crystal & symmetry & case & functional & remark & result \\
\hline
Ta2SiGe & #25 & neutral vacancy on the Si sublattice, 32-atom cell & r²SCAN & - & average nearest-neighbor outward relaxation at the defect site -0.064 angstrom; maximum displacement of a host atom from its unrelaxed position 0.372 angstrom \\
AgBi2S3Cl & #11 & (010) surface plane, 7.9 Å film & LDA & - & E_vac − E_VBM 5.33 eV \\
lead tin mercury telluride Pb3Sn2HgTe6 & #2 & Sb replacing Te (next to 3 Pb and 3 Sn), 1 in 18 & LDA & doubtful: it includes the strain energy of another functional's geometry & ΔE_sub 0.89 eV \\
HfSnS2Se2 & #156 & Ta replacing Sn (next to 6 Se), 1 in 8 & rev-vdW-DF2 & doubtful: the moment doesn't fit the electron count, so bands are partly filled on this k-mesh & net μ_spin per cell 0.559 Bohr magnetons; largest on-site spin moment 0.187 Bohr magnetons \\
SnGeSi5C3 & Cm & - & GGA-PBEsol & - & volume per atom 15.0 Å³/atom \\
FeCo3 & P-3m1 & (10-10) surface, 4.2 Å film & HSE & doubtful: it includes the strain energy of another functional's geometry & surface energy σ 1.58 J m⁻² \\
platinum silicide PtSi2 & #225 & - & GGA-PBEsol & - & bulk modulus K 167 GPa \\
manganese vanadium sulfide Mn2VS4 & #12 & (001) surface plane, 5.2 Å film & r²SCAN & - & average DOS within approximately ±0.2 eV of the Fermi level 0.300 states/eV per atom; spin polarization around the Fermi energy 92.50 %; largest on-site spin moment 3.809 Bohr magnetons \\
Pt8Zn3 & C2/m & - & r²SCAN & - & calculated E_gap 0.00 eV \\
Ti2W10AlCu3 & Fmm2 & - & r²SCAN & - & density 14.89 g cm⁻³; mean nearest-neighbour (NN) spacing 2.526 angstrom; lattice parameter a 9.899 angstrom; unit-cell edge length b 9.919 angstrom; c 9.778 angstrom; Al–neighbour distance averaged over the 12 closest atoms 2.762 angstrom \\
V2CrS4Se2 & P3m1 & P substituting for Se (site 2 of 2), 1 in 8 & PBEsol+DMFT & - & largest long-lived d-shell local moment in the paramagnetic state 0.518 Bohr magnetons; highest instantaneous on-site magnetic moment of the d electrons 2.122 Bohr magnetons \\
rhodium gallium germanide Rh2Ga2Ge & #164 & (10-10) surface plane, 14.3 Å film & r²SCAN & - & mean nearest-neighbour (NN) spacing 2.480 angstrom; slab thickness between the outermost nuclei 12.96 angstrom; shortest interatomic contact 2.384 angstrom \\
intermetallic AgGa3Al & #186 & neutral Ga antisite on the Ag site, 40-atom cell, from the pure elements & PET-MAD-S 1.6 (machine-learned potential) & - & formation energy E_f 0.31 eV \\
intermetallic La6CoZn2 & #189 & neutral Co self-interstitial, 27-atom cell & LDA & - & average DOS within approximately ±0.4 eV of the Fermi level 1.080 states/eV per atom \\
intermetallic Ba2PtPd & #11 & (100) surface plane, 17.1 Å film & GGA-PBEsol & - & work function 2.68 eV \\
intermetallic Hf5Pt3 & #140 & - & r²SCAN & - & average DOS within approximately ±0.4 eV of the Fermi level 0.959 states/eV per atom \\
Sr4Pb4SiGe3 & #6 & - & MACE-MPA-0 (machine-learned potential) & - & formation energy -0.33 eV atom⁻¹ \\
intermetallic MnFe7Pd6Ni2 & #5 & - & HSE & - & total magnetic moment per atom 1.86 μB/atom \\
gallium aluminum antimonide GaAlSb2 & #122 & (110) surface plane, 17.4 Å film & GGA-PBEsol & - & calculated E_gap 0.53 eV \\
intermetallic HfTaNi6 & #187 & Pd replacing Ni (site 1 of 2), 1 in 18 & PET-OMat-S (machine-learned potential) & - & ΔE_sub -0.06 eV \\
RhPd4 & R-3m & neutral N interstitial, 35-atom cell, Pd-rich & SevenNet-0 (machine-learned potential) & - & formation energy E_f 0.75 eV \\
epsilon-TaN & #189 & Bi replacing Ta (6-fold site), 1 in 18 & r²SCAN & doubtful: two programs disagree under PBEsol & ΔE_sub 7.76 eV \\
intermetallic Ti3Nb13 & #38 & Sc replacing Nb (site 3 of 7), 1 in 26 & r2SCAN+SOC & - & average DOS within approximately ±0.4 eV of the Fermi level 1.402 states/eV per atom \\
wolframite-type InVO4 & #13 & Y replacing In, 1 in 4 & PBEsol+DMFT & - & largest long-lived d-shell local moment in the paramagnetic state 0.055 Bohr magnetons; highest instantaneous on-site magnetic moment of the d electrons 1.454 Bohr magnetons \\